DFT results

| formula | space group | system | measured | theory | remark | result |
|---|---|---|---|---|---|---|
| SrPdSi | P213, cubic | (001) slab, 9.7 Å thin film | - | DFT (r2SCAN) | - | work function 3.25 eV |
| Sr3Cu2Ge3 | Cmcm, orthorhombic | neutral Ge interstitial (Ge_i), 32-atom host supercell | - | optB88-vdW | - | density of states within about 0.4 eV of the Fermi level 0.494 states/eV per atom |
| GaGe2Bi | I-42d | - | - | PET-OMat-S (machine-learned potential) | - | lowest optical phonon at the zone centre (negative if imaginary) 47.49 cm⁻¹ |
| Sc8GeAs5 | I-4, tetragonal | substitutional Nb on the Sc site (Nb_Sc) (site 2 of 2), 1 out of 16 | - | DFT (r2SCAN) | - | density of states within about 0.4 eV of the Fermi level 0.761 states/eV per atom |
| Ni6SbTe2 | I4mm | - | - | DFT (r2SCAN) | - | lattice constant a 3.794 Å; lattice constant c 18.95 Å |
| Pt4AuCu | P4/mmm | - | - | vdW-DF3-opt1 | doubtful: it includes the strain energy of another functional's geometry | energy of formation -0.01 eV per atom |
| ordered Zr1.5Ti0.5TaGe2 | Amm2, orthorhombic | - | - | DFT-PBEsol | - | density of states within about 0.4 eV of the Fermi level 0.496 states/eV per atom; shear modulus (Hill average) 98.45 GPa; Young's modulus (Hill average) 245.0 GPa; energy of mixing from Ti2TaGe2 and Zr2TaGe2 in the P4/mbm structure 15.89 meV/atom; Poisson's ratio (Hill average) 0.244; longitudinal speed of sound in a polycrystal 5.595 km/s |
| MgYCu2 | Fm-3m, cubic | substitutional Ti on the Y site (Ti_Y), 1 out of 8 | - | r2SCAN+SOC | doubtful: it includes the strain energy of another functional's geometry | substitution energy 0.31 eV |
| VPO5 | - | neutral vanadium vacancy (Vac_V) in a sheet, 28-atom host supercell | - | hybrid DFT (HSE06) | doubtful | ionization potential 8.91 eV |
| Mn3Fe3Co2Ni4 | P4mm, tetragonal | - | - | DFT (r2SCAN) | doubtful: it includes the strain energy of another functional's geometry | energy of formation 0.07 eV per atom |
| GeTe | P212121, orthorhombic | two-dimensional structure, 1 monolayer | GeTe (R3m): electron affinity 4.2 eV (2e+20 carriers per cm³, from Al-Al2O3-GeTe junction, tunnelling) | hybrid DFT (HSE06) | - | electron affinity 3.45 eV |
| AuAg4In7 | Amm2, orthorhombic | neutral In vacancy (V_In) (6-fold site), 24-atom host supercell | - | DFT (r2SCAN) | - | mean outward shift of the defect site's first shell of neighbours -0.006 Å; largest shift of a host atom 0.213 Å |
| Mg2Pd2In3 | C2/m, monoclinic | - | - | DFT-PBEsol | - | density of states within about 0.2 eV of the Fermi level 0.277 states/eV per atom; shear modulus (Hill average) 31.23 GPa; Young's modulus (Hill average) 82.73 GPa; Poisson's ratio (Hill average) 0.325; longitudinal speed of sound in a polycrystal 4.087 km/s; transverse speed of sound in a polycrystal 2.083 km/s |
| ZrSi2-type HfGe2 | - | - | - | DFT (r2SCAN) | - | density of states within about 0.4 eV of the Fermi level 0.264 states/eV per atom |
| ZrTaIr2 | P4/mmm, tetragonal | (110) slab, 4.2 Å thin film | - | r2SCAN+SOC | - | density of states within about 0.2 eV of the Fermi level 0.941 states/eV per atom |
| CaMg2S3 | Immm, orthorhombic | - | - | DFT-PBEsol | - | energy of formation -1.71 eV per atom |
| Ni4Au3 | I4/mmm | - | - | PET-OMat-S (machine-learned potential) | - | shear modulus (Hill average) 32.82 GPa; Young's modulus (Hill average) 92.24 GPa; elastic constant C11 199.9 GPa; elastic constant C12 143.4 GPa; elastic constant C13 157.0 GPa; elastic constant C33 162.0 GPa |
| Mg3Au2In2Ge2 | Cm, monoclinic | - | - | DFT-PBEsol | - | density 7.476 g/cm³; mean distance to the nearest neighbour 2.674 Å; lattice constant a 11.65 Å; lattice constant b 4.123 Å; lattice constant c 8.739 Å; β of the conventional cell 117.1 ° |
| Hf2MnIr | Fm-3m, cubic | neutral Hf vacancy (V_Hf), 32-atom host supercell | - | r2SCAN+rVV10 | - | density of states within about 0.4 eV of the Fermi level 0.670 states/eV per atom |
| Ta3Mo5 | Im-3m, cubic | neutral interstitial H (H_i), 32-atom supercell, Ta-rich conditions | - | DFT-PBEsol | - | defect formation energy 0.02 eV |
| ScInAl2N4 | R-3m | P substituting for N (site 4 of 5), 3.12% P | - | hybrid DFT (HSE06) | - | calculated widest gap near the Fermi level 1.969 eV; calculated gap between filled and empty levels 1.969 eV |
| Au5CuBi4 | I4, tetragonal | (110) slab, 18.2 Å thin film | - | hybrid DFT (HSE06) | - | density of states within about 0.2 eV of the Fermi level 0.388 states/eV per atom |
| MgYAl | P63/mmc | (10-10) surface, 17.4 Å film | - | HSEsol | doubtful: it includes the strain energy of another functional's geometry | surface energy 1.61 J/m² |
| Cs4In2S5 | P-1, triclinic | substitutional Tl on the Cs site (Tl_Cs) (4-fold site), 1 out of 16 | - | hybrid DFT (HSE06) | - | calculated widest gap near the Fermi level 3.208 eV; calculated gap between filled and empty levels 3.208 eV |
| SrMgLaIn | F-43m | (110) surface, 8.4 Å film | - | DFT-PBEsol | - | surface energy 0.71 J/m² |
| RbAgC2 | P4/mmm, tetragonal | (110) slab, 15.8 Å thin film | - | hybrid DFT (HSE06) | - | calculated smallest direct gap 3.591 eV |
| Pb2O3 | - | film with its surfaces parallel to the (001) planes, thickness ≈ 9 Å | - | DFT-PBEsol | - | electron affinity 4.38 eV |
| PuSb | Fm-3m, cubic | (001) slab, 6.2 Å thin film | - | hybrid DFT (HSE06) | - | calculated band gap 0.00 eV |
| Nb4VRu3 | Cmmm | - | - | DFT (r2SCAN) | - | density 9.606 g/cm³; mean distance to the nearest neighbour 2.722 Å; lattice constant a 6.310 Å; lattice constant b 8.923 Å; lattice constant c 4.456 Å; mean distance from V to its 8 nearest neighbours 2.721 Å |
| TaIr | P4/mmm, tetragonal | (110) slab, 4.0 Å thin film | - | DFT (r2SCAN) | - | work function 4.40 eV |
| 4H-AgI | P63mc | sheet, 4 layers | - | rVV10 | doubtful | electron affinity 4.48 eV |
| ZrZnInAl | Pmmm, orthorhombic | neutral antisite In on the Al sublattice (In_Al), 32-site supercell, all Δμ = 0 relative to the elemental phases | - | DFT (r2SCAN) | - | defect formation energy 0.32 eV |